Computed values

r²SCAN+rVV10 and r²SCAN run on CsSmTe3Zn in No. 63 finished: frequency of the strongest IR mode = 104 1/cm, IR intensity of the most intense mode = 251 km/mol, infrared intensity sum = 856 km/mol, highest polar LO phonon frequency = 194 1/cm
r²SCAN+rVV10 and r²SCAN run on Ba4SSe3 in No. 166 finished: frequency of the strongest IR mode = 112 1/cm, IR intensity of the most intense mode = 720 km/mol, infrared intensity sum = 1893 km/mol, highest polar LO phonon frequency = 234 1/cm
r²SCAN and HSE06 run on Cu2F6Sr in No. 12 finished: frequency of the strongest IR mode = 450 1/cm, IR intensity of the most intense mode = 469 km/mol, infrared intensity sum = 1782 km/mol, highest polar LO phonon frequency = 553 1/cm
r²SCAN run on Ag2BeGeO4 in I-4 finished: frequency of the strongest IR mode = 763 1/cm, IR intensity of the most intense mode = 1617 km/mol, infrared intensity sum = 5118 km/mol, highest polar LO phonon frequency = 849 1/cm
r²SCAN+rVV10 and r²SCAN run on Ba3ClInS4 in No. 140 finished: frequency of the strongest IR mode = 341 1/cm, IR intensity of the most intense mode = 576 km/mol, infrared intensity sum = 2892 km/mol, highest polar LO phonon frequency = 379 1/cm
r²SCAN and HSE06 run on SrFeOS in P21/m finished: frequency of the strongest IR mode = 310 1/cm, IR intensity of the most intense mode = 710 km/mol, infrared intensity sum = 2169 km/mol, highest polar LO phonon frequency = 490 1/cm
r²SCAN and PBEsol+U run on marcasite-type nickel diselenide finished: frequency of the strongest IR mode = 200 1/cm, IR intensity of the most intense mode = 29.0 km/mol, infrared intensity sum = 76.0 km/mol, highest polar LO phonon frequency = 207 1/cm
r²SCAN+U and HSE06 run on CaTi2O4-type ferrosoferric oxide finished: frequency of the strongest IR mode = 346 1/cm, IR intensity of the most intense mode = 2126 km/mol, infrared intensity sum = 6988 km/mol, highest polar LO phonon frequency = 638 1/cm
r²SCAN run on RbS2Sc in No. 166 finished: frequency of the strongest IR mode = 210 1/cm, IR intensity of the most intense mode = 1734 km/mol, infrared intensity sum = 2035 km/mol, highest polar LO phonon frequency = 369 1/cm
r²SCAN run on inverse spinel Mg2SnO4 in Imma finished: frequency of the strongest IR mode = 425 1/cm, IR intensity of the most intense mode = 1028 km/mol, infrared intensity sum = 4088 km/mol, highest polar LO phonon frequency = 724 1/cm
r²SCAN run on Cs2O12SrV4 in No. 123 finished: frequency of the strongest IR mode = 846 1/cm, IR intensity of the most intense mode = 9047 km/mol, infrared intensity sum = 14680 km/mol, highest polar LO phonon frequency = 1025 1/cm
r²SCAN run on MgZnS2 in Cm finished: frequency of the strongest IR mode = 345 1/cm, IR intensity of the most intense mode = 216 km/mol, infrared intensity sum = 1322 km/mol, highest polar LO phonon frequency = 418 1/cm
r²SCAN and HSE06 run on Ca2MoO6Sn in No. 14 finished: frequency of the strongest IR mode = 332 1/cm, IR intensity of the most intense mode = 1305 km/mol, infrared intensity sum = 9853 km/mol, highest polar LO phonon frequency = 741 1/cm
r²SCAN run on yttrium oxyfluoride in No. 14 finished: frequency of the strongest IR mode = 355 1/cm, IR intensity of the most intense mode = 515 km/mol, infrared intensity sum = 1720 km/mol, highest polar LO phonon frequency = 636 1/cm
r²SCAN run on lithium aluminum molybdate in No. 2 finished: frequency of the strongest IR mode = 688 1/cm, IR intensity of the most intense mode = 1704 km/mol, infrared intensity sum = 9934 km/mol, highest polar LO phonon frequency = 1031 1/cm
r²SCAN run on KO6Se2Y in No. 62 finished: frequency of the strongest IR mode = 705 1/cm, IR intensity of the most intense mode = 1603 km/mol, infrared intensity sum = 5777 km/mol, highest polar LO phonon frequency = 878 1/cm